{"compound": "indium zinc oxide (amorphous, 5 In per 1 Zn)", "system": "In atom (bonded to 5 O; to 4 O without the defect; 2.58 Å from the defect) at interstitial H (charge -1; as a hydroxyl; nearest metals Zn at 2.5 Å, In at 2.6 Å, In at 2.9 Å, In at 2.9 Å and In at 3.0 Å)", "method": "HSE06 on r2SCAN geometries", "remark": "such values missed their lab check, which had only other elements; a learned potential made the glass; it may ionize in a larger cell; metals trap two of the electrons, and in HSE06 such forms are almost never as stable as charge +1", "quadrupole coupling constant C_Q of ¹¹⁵In [MHz]": 85}
{"compound": "amorphous In-Zn oxide (In:Zn = 2:1)", "system": "In atom (bonded to 6 O; 3.94 Å from the defect) at an O vacancy holding one H (charge -1; as H on metal; the missing O was bonded to 3 In and 1 Zn; nearest metals In at 1.8 Å, In at 2.3 Å, Zn at 2.7 Å, In at 3.7 Å and In at 3.8 Å)", "method": "LAK on r2SCAN geometries", "remark": "such values missed their lab check, which had only other elements; a learned potential made the glass; it may ionize in a larger cell; metals trap two of the electrons, and in HSE06 such forms are almost never as stable as charge +1", "quadrupole coupling constant C_Q of ¹¹⁵In [MHz]": 134}
{"compound": "amorphous multicomponent oxide with In, Ga and Zn cations in a mole ratio of 3:1:1", "system": "In atom (bonded to 5 O; 3.73 Å from the defect) at an O vacancy (charge +2; the missing O was bonded to 4 In; nearest metals In at 2.2 Å, In at 2.5 Å, In at 2.6 Å, In at 2.7 Å and In at 3.1 Å)", "method": "r²SCAN", "remark": "such values missed their lab check, which had only other elements; a learned potential made the glass", "quadrupole coupling constant C_Q of ¹¹⁵In [MHz]": -225, "asymmetry ηQ of the quadrupole coupling tensor": 0.75}
{"compound": "indium gallium oxide (amorphous, 1 In per 1 Ga)", "system": "In atom (bonded to 6 O; to 5 O without the defect; 3.83 Å from the defect) at an O vacancy holding two H (charge 0; as two H on metals; the missing O was bonded to 2 In and 2 Ga; nearest metals Ga at 2.2 Å, Ga at 2.2 Å, In at 2.3 Å, In at 2.8 Å and In at 3.4 Å)", "method": "LAK on r2SCAN geometries", "remark": "such values missed their lab check, which had only other elements; a learned potential made the glass", "quadrupole coupling constant C_Q of ¹¹⁵In [MHz]": -389}
{"compound": "indium gallium oxide (amorphous, 2 In per 1 Ga)", "system": "In atom (bonded to 5 O and 1 H; to 6 O without the defect; 2.05 Å from the defect) at interstitial H (charge -1; as H on metal; nearest metals In at 1.8 Å, In at 2.0 Å, In at 2.1 Å, Ga at 3.2 Å and In at 3.5 Å)", "method": "HSE06 on r2SCAN geometries", "remark": "such values missed their lab check, which had only other elements; a learned potential made the glass; usually not the lowest form at this charge", "quadrupole coupling constant C_Q of ¹¹⁵In [MHz]": 333}
{"compound": "amorphous In-Ga-Zn oxide (In:Ga:Zn = 3:2:1)", "system": "In atom (bonded to 6 O at 2.15 to 2.36 Å), defect-free, quenched sample 8", "method": "r²SCAN", "remark": "such values missed their lab check, which had only other elements; a learned potential made the glass", "quadrupole coupling constant C_Q of ¹¹⁵In [MHz]": -243, "asymmetry ηQ of the quadrupole coupling tensor": 0.65}